* V3WSeTe7 (R3m, rhombohedral), neutral vanadium monovacancy (v_V) (site 2 of 3), 36-atom cell, from the pure elements: rVV10 (remark: doubtful: the cells may differ in a second way, such as a distortion that only some of them made, so their differences needn't come from the stated change) formation energy 1.82 eV
* HfPdSn (P63mc), neutral Sn-on-Hf antisite, 36-atom cell, from the pure elements: r2SCAN+SOC (remark: doubtful: it includes the strain energy of another functional's geometry) formation energy 2.39 eV
* Sn4In2CuAu (P3m1, trigonal), neutral Sn on the Cu site (Sn_Cu), 32-atom cell, from the pure elements: r2SCAN+SOC formation energy 0.69 eV
* Sn2Si6C7Ge (R3m, rhombohedral), neutral interstitial Ge (Ge_i), 48-atom cell, from the pure elements: GGA-PBEsol formation energy 1.47 eV
* ordered Cd0.375Zn0.625S0.625Se0.375 (Cm, monoclinic), neutral Cd on the Zn site (Cd_Zn) (site 3 of 5), 32-atom cell, from the pure elements: HSE (remark: doubtful: it includes the strain energy of another functional's geometry) formation energy 0.44 eV
* β-rubidium silanide, neutral H monovacancy (V_H) (site 1 of 2), 30-atom cell, from the pure elements: PET-OMat-S (machine-learned potential) formation energy 1.13 eV
* ordered Sn0.75Ge0.25O2 (Cm, monoclinic), neutral Sn monovacancy (V_Sn) (site 2 of 3), 36-atom cell, from the pure elements: PET-OMat-S+D3(BJ) (machine-learned potential) formation energy 11.17 eV
* ZrTi2VN4 (F222), neutral Ti vacancy (site 2 of 2), 32-atom cell, from the pure elements: r²SCAN formation energy 2.84 eV
* PdSrSb (P63/mmc, hexagonal), neutral Sr on the Sb site (Sr_Sb), 24-atom cell, from the pure elements: SCAN+rVV10 (remark: doubtful: it includes the strain energy of another functional's geometry) formation energy 2.34 eV
* Mo2WTaSe8 (Cm, monoclinic), neutral Mo on the Se site (Mo_Se) (site 8 of 8), 24-atom cell, from the pure elements: r²SCAN (remark: doubtful: it includes the strain energy of another functional's geometry) formation energy 3.87 eV
* Al2CO (aluminum monoxycarbide) (P-4m2, tetragonal), neutral O monovacancy (V_O), 32-atom cell, from the pure elements: r²SCAN formation energy 6.59 eV
* InGa6P7 (R3), neutral P vacancy (site 3 of 3), 28-atom cell, from the pure elements: PBEsol+D3(BJ) (remark: doubtful: it includes the strain energy of another functional's geometry) formation energy 3.25 eV
* La3CaSe4 (Pm-3m, cubic), neutral interstitial Xe atom (Xe_i), 32-atom cell, from the pure elements: GGA-PBEsol formation energy 6.18 eV
* Sr2Ga3 (Cmcm), neutral Sr vacancy (7-fold site), 50-atom cell, Sr-rich: r2SCAN+SOC (remark: doubtful: it includes the strain energy of another functional's geometry) formation energy 2.46 eV
* HfTi3CN3 (Pm-3m, cubic), neutral N monovacancy (V_N), 32-atom cell, from the pure elements: HSE (remark: doubtful: it includes the strain energy of another functional's geometry) formation energy 2.93 eV
* ordered Hf0.5Zr1.5AlC (P3m1, trigonal), neutral interstitial Al (Al_i), 32-atom cell, from the pure elements: DFT-LDA (remark: doubtful: it includes the strain energy of another functional's geometry) formation energy -1.17 eV
* ordered HfSn0.5Ge0.5O4 (Pmmm, orthorhombic), neutral Hf monovacancy (V_Hf) (site 2 of 3), 24-atom cell, from the pure elements: DFT-LDA (remark: doubtful: it includes the strain energy of another functional's geometry) formation energy 17.73 eV
* CuTlSe (P4/nmm, tetragonal), neutral Se monovacancy (V_Se), 24-atom cell, from the pure elements: r2SCAN+rVV10 formation energy 1.97 eV
* ordered Mg0.5Zn0.5O (I-42d, tetragonal), neutral Mg monovacancy (V_Mg), under +0.75% of biaxial strain in the (001) plane, 32-atom cell, from the pure elements: HSE (remark: doubtful: it includes the strain energy of another functional's geometry) formation energy 8.84 eV
* Ni3BaGe2 (P63/mmc, hexagonal), neutral Ni monovacancy (V_Ni) (12-fold site), 36-atom cell, from the pure elements: r²SCAN formation energy 0.80 eV
* TiScBa2O6 (Fm-3m, cubic), neutral O monovacancy (V_O), 30-atom cell, from the pure elements: r²SCAN formation energy 0.16 eV
* ordered Sn0.25Si0.75 (P1, triclinic), neutral Si monovacancy (V_Si) (site 5 of 6), 32-atom cell, Si-rich: r²SCAN formation energy 2.52 eV
* Cd2MgCl6, neutral Cl monovacancy (V_Cl) (next to 3 Cd) in a sheet, 27-atom cell, from the pure elements: DFT-LDA (remark: doubtful: it includes the strain energy of another functional's geometry) formation energy 3.68 eV
* GaCo6MgC2 (Fm-3m, cubic), neutral Mg monovacancy (V_Mg), 40-atom cell, from the pure elements: HSE (remark: doubtful: it includes the strain energy of another functional's geometry) formation energy 2.18 eV